Simulation summary

At the r2SCAN+rVV10 level, polar Pca2₁ ZrO₂ containing La on 6.25% of cation sites together with compensating O-site vacancies on 1.56% of O sites (film orientation (001), biaxial strain +2%, alloy model: one Zr₃₀La₂O₆₃ SQS, domain state: single, tensor axes: 1 = long axis, 3 = P direction from the fluorite reference) (remark: not checked against measurements) shows a stress-form piezoelectric constant (e33) of -2.23 C/m², a stress-form piezoelectric constant (e31) of -3.02 C/m², a stress-form piezoelectric constant (e32) of -2.25 C/m², a stress-form piezoelectric constant (e15) of -0.64 C/m² and a stress-form piezoelectric constant (e24) of 0.48 C/m².

According to RPBE//rev-vdW-DF2, MoO₂(HCl)(NH₂) adsorbed on the Mo/N-terminated (001) surface of β-Mo₂N (remark: the same calculation in rev-vdW-DF2 missed its lab check; a bond is so stretched that an adsorbate may be little more than its pieces; some starts fell apart, so it may be short-lived) has a formation energy relative to Mo(s), HCl(g), NH₃(g), H₂O(g) and H₂(g) of -1.92 eV.

At the r2SCAN+rVV10 level, the band of the bend of SiH bonded to Cl and two Si (the higher in wavenumber of 2 such; one mode per cell) at the reacting site before the step Cl* + H* → HCl(g) (with both atoms from the first of two neighbouring top atoms that aren't dimerised (SiH-Cl and GeH-H); each site atom also has an outer H) on Si(001)-(2×1):H surface (termination intact outside the sites involved) (cell covering 2.4 square nanometres) (remark: not checked against measurements; this method's intensities are noisy on Si and Ge, and weak ones by twofold or more) shows an IIR per cell (E ⊥ surface) of 18 km/mol.

According to DFT-r2SCAN, Ca on Si's site in zinc-blende GeSi (F-43m) has a shortest Ca–Ge bond length, q = -2 of 2.76 Å and a distance of the Ca atom from the lattice site, charge -2 of 1.12 Å.

At the rev-vdW-DF2//r2SCAN+rVV10 level, the reaction O-H* + SnCl4 → O-SnCl3* + HCl on a-SiO₂ in the dried state (surface concentration of free OH: 1.4/nm²) with Si sites that are strained and exposed (cell footprint 1.45 nm²) (remark: not checked against measurements; one patch of a glass that a learned potential made; the slab has a lower form) shows a reaction energy with the products still adsorbed, referenced to the separated reactants of -0.06 eV, a reaction energy between isolated reactants and isolated products of 0.22 eV and an energy required to desorb the gaseous product of 0.28 eV.

At the r2SCAN+rVV10//rev-vdW-DF2 level, CCHCHCHCH(C)O* + O* → CCHCCHCH(C)O* + OH* on Ru(101̄5) (remark: not checked against measurements) shows a reaction energy with each species adsorbed separately of 0.81 eV.

According to DFT-HSE06, substitutional O on the C site in 4H-silicon carbide (4H polytype, charge +1, spin 1/2, on the hexagonal site of C, about Cs symmetry, nucleus: Si with 4 C at 1.87 to 1.89 Å, 2.89 Å from the atom with the most spin) has a net spin within the atom's Voronoi cell of 0.028 electrons, a PAW-sphere s spin population of the atom of 0.002 electrons, an atomic p spin population ρp (PAW sphere) of 0.003 electrons and an integrated d spin density inside the atomic PAW sphere of 0.007 electrons.

At the DFT-r2SCAN level, an O atom (bonded to 2 In and 1 Ga at 1.82 to 2.24 Å) in InGaZnO₄ (amorphous, low density, 5.24 g/cm³) (defect-free, melt-quenched sample 4) (remark: such values missed their lab check; a learned potential made the glass) shows a ¹⁷O C_Q of 5.29 MHz and an asymmetry parameter of the nuclear quadrupole interaction of 0.64.